Computed values

sarcopside-type Co₃(PO₄)₂ / r²SCAN+U / average on-site force constant of Co: 168 N/m / average on-site force constant of P: 977 N/m / average on-site force constant of O: 333 N/m
SrYCuSe2S (Cmcm) / DFT (r2SCAN) / average on-site force constant of Sr: 58 N/m / average on-site force constant of Y: 128 N/m / average on-site force constant of Cu: 55 N/m / average on-site force constant of Se: 99 N/m / average on-site force constant of S: 112 N/m
Pr3Si6N11 (P4bm) / DFT (r2SCAN) / average on-site force constant of Pr: 202 N/m / average on-site force constant of Si: 567 N/m / average on-site force constant of N: 365 N/m
Mo₂Ga₂C (P6₃/mmc, hexagonal) / DFT (r2SCAN) / average on-site force constant of Mo: 282 N/m / average on-site force constant of Ga: 103 N/m / average on-site force constant of C: 246 N/m
Ca₃PCl₃ (Pm3̄m, cubic) / r²SCAN+rVV10 / average on-site force constant of Ca: 86 N/m / average on-site force constant of P: 124 N/m / average on-site force constant of Cl: 50 N/m
ScOI (C2/m) / r²SCAN+rVV10 / average on-site force constant of Sc: 211 N/m / average on-site force constant of O: 205 N/m / average on-site force constant of I: 61 N/m
M′-type SmTaO₄ / DFT (r2SCAN) / average on-site force constant of Sm: 227 N/m / average on-site force constant of Ta: 588 N/m / average on-site force constant of O: 228 N/m
NaAl(CO₃)(OH)₂ (Imma, orthorhombic) / DFT (r2SCAN) / average on-site force constant of Na: 49 N/m / average on-site force constant of Al: 364 N/m / average on-site force constant of H: 253 N/m / average on-site force constant of C: 912 N/m / average on-site force constant of O: 425 N/m